Simulation summary

- Al (Fm-3m), under [100] uniaxial tensile stress: r²SCAN [010] lateral strain at a longitudinal tensile strain of 15% -3.0 %, [010] lateral strain at a longitudinal tensile strain of 17.5% -3.3 %
- AlN (P63mc), wurtzite structure, under a constant hydrostatic pressure of 4 GPa, in tension along [2-1-10], other stresses relaxed, stress and strain counted from the hydrostatic state: r²SCAN transverse strain perpendicular to the loading direction and to [0001] at 1% tensile strain -0.3 %, transverse strain perpendicular to the loading direction and to [0001] at 2.5% tensile strain -0.8 %, transverse strain perpendicular to the loading direction and to [0001] at 5% tensile strain -1.6 %, transverse strain perpendicular to the loading direction and to [0001] at 7.5% tensile strain -2.5 %, transverse strain perpendicular to the loading direction and to [0001] at 10% tensile strain -3.5 %, transverse strain perpendicular to the loading direction and to [0001] at 12.5% tensile strain -4.5 %
- C (Fd-3m), uniaxial tension along [100] superimposed on a constant hydrostatic tensile stress of 2 GPa, other stress components relaxed, stress and strain relative to the hydrostatic state: r²SCAN transverse strain perpendicular to the loading direction and to [010] at 1% tensile strain -0.1 %, transverse strain perpendicular to the loading direction and to [010] at 2.5% tensile strain -0.2 %, transverse strain perpendicular to the loading direction and to [010] at 5% tensile strain -0.3 %, transverse strain perpendicular to the loading direction and to [010] at 7.5% tensile strain -0.4 %, transverse strain perpendicular to the loading direction and to [010] at 10% tensile strain -0.4 %, transverse strain perpendicular to the loading direction and to [010] at 12.5% tensile strain -0.4 %
- RuAl (Pm-3m), under [211] uniaxial tensile stress: r²SCAN (remark: run without spin, though a magnetic state lies lower at the highest stress) [01-1] lateral strain at a longitudinal tensile strain of 1% -0.3 %, [01-1] lateral strain at a longitudinal tensile strain of 2.5% -0.8 %, [01-1] lateral strain at a longitudinal tensile strain of 5% -1.6 %, [01-1] lateral strain at a longitudinal tensile strain of 7.5% -2.4 %, [01-1] lateral strain at a longitudinal tensile strain of 10% -3.2 %, [01-1] lateral strain at a longitudinal tensile strain of 12.5% -3.9 %
- InP (F-43m), pulled along [100] under a steady isostatic pressure of 4 GPa, otherwise free to deform, stress and strain zeroed after pressurization: r²SCAN (remark: past the first instability in r2SCAN) [010] lateral strain at a longitudinal tensile strain of 27.5% -7.4 %, [010] lateral strain at a longitudinal tensile strain of 30% -8.1 %, [010] lateral strain at a longitudinal tensile strain of 32.5% -8.8 %, [010] lateral strain at a longitudinal tensile strain of 35% -9.8 %, [010] lateral strain at a longitudinal tensile strain of 37.5% -11.2 %
- Cu (Fm-3m), under a constant hydrostatic tension of 2 GPa, in tension along [100], other stresses relaxed, stress and strain counted from the hydrostatic state: r²SCAN (remark: past the first instability in r2SCAN) transverse strain perpendicular to the loading direction and to [010] at 12.5% tensile strain -3.8 %, transverse strain perpendicular to the loading direction and to [010] at 15% tensile strain -4.2 %, transverse strain perpendicular to the loading direction and to [010] at 17.5% tensile strain -4.6 %, transverse strain perpendicular to the loading direction and to [010] at 20% tensile strain -4.9 %, transverse strain perpendicular to the loading direction and to [010] at 22.5% tensile strain -5.2 %, transverse strain perpendicular to the loading direction and to [010] at 25% tensile strain -5.5 %
- BaTiO3 (P4mm), tetragonal perovskite structure, in tension along [110], other stresses relaxed: r²SCAN (remark: in r2SCAN the structure is unstable, or nearly so, even before it's strained) [001] lateral strain at a longitudinal tensile strain of 15% -6.4 %, [001] lateral strain at a longitudinal tensile strain of 17.5% -6.9 %, [001] lateral strain at a longitudinal tensile strain of 20% -7.4 %, [001] lateral strain at a longitudinal tensile strain of 22.5% -7.8 %, [001] lateral strain at a longitudinal tensile strain of 25% -8.2 %, [001] lateral strain at a longitudinal tensile strain of 27.5% -8.3 %
- Ta (Im-3m), in tension along [110], other stresses relaxed: r²SCAN (remark: past the first instability in r2SCAN) transverse strain perpendicular to the loading direction and to [001] at 25% tensile strain -3.3 %, transverse strain perpendicular to the loading direction and to [001] at 27.5% tensile strain -3.6 %, transverse strain perpendicular to the loading direction and to [001] at 30% tensile strain -4.0 %, transverse strain perpendicular to the loading direction and to [001] at 32.5% tensile strain -4.0 %, transverse strain perpendicular to the loading direction and to [001] at 35% tensile strain -4.2 %, transverse strain perpendicular to the loading direction and to [001] at 37.5% tensile strain -4.3 %